First-principles data

Br5STaTl2 (I4mm) by GGA-PBEsol (remark: doubtful) → directionally averaged hole effective mass (harmonic mean) 1.241 m_e
BiCaCu (P-62m), (10-10) facet, 18.6-Å-thick slab by r²SCAN → calculated energy band gap 0.0 eV
AlCuSe4Sn (I-4) by HSE → lattice parameter a 5.662 angstrom, c lattice constant 11.10 angstrom
GaPd6Sr2 (C2/m) by BEEF-vdW → calculated energy band gap 0.0 eV
ordered NiSe0.5S1.5 (P-3m1), 2D sheet, 1 ML by r2SCAN+D3(BJ) → formation energy -0.3 eV per atom
FeNi2Pt (I-4m2), (100) facet, 5.4-Å-thick slab by r²SCAN → avg. NN distance rNN 2.538 angstrom, height difference between the highest and lowest nuclei in the film 3.626 angstrom, shortest interatomic distance d_min 2.523 angstrom
As2Cu4Y (P4_2/mnm), (001) facet, 9.7-Å-thick slab by r²SCAN → electronic density of states near the Fermi level (within about 0.2 eV) 0.337 states/eV per atom
Au2Cs2S4Sn (Fddd), neutral Au vacancy defect (Vac_Au), 36 atoms per supercell, pure elements as reference by r2SCAN+D3(BJ)-ATM → energy of formation 1.7 eV
Au3BaSi (P2_1/m), Pb incorporated on the Si sublattice (Pb_Si), 1 out of 6 by HSE → energy of substitution 0.8 eV
La4SbSe2Sn (P2/m), neutral La vacancy defect (Vac_La) (next to 1 Sb, 3 Se and 2 Sn), 32-atom supercell by r²SCAN → avg. 1NN radial relaxation around the defect (+ outward, − inward) 0.039 angstrom, largest displacement magnitude among host-lattice atoms 0.139 angstrom
C4NbTa2V (I-4m2), neutral C vacancy defect (Va_C) (next to 1 Nb, 3 Ta and 2 V), 32-atom supercell by HSE → electronic density of states near the Fermi level (within about 0.4 eV) 0.334 states/eV per atom
AgInMg2Se4 (I-42m) by N12 → incompressibility 48 GPa